Computed values

Formula	Space group	System	Method	Surface energy [J m-2]
hexagonal LaAg3In2	P63/mmc	(10-10)-oriented surface, 12.4 Å thin film	PET-OMAD-S (machine-learned potential)	0.90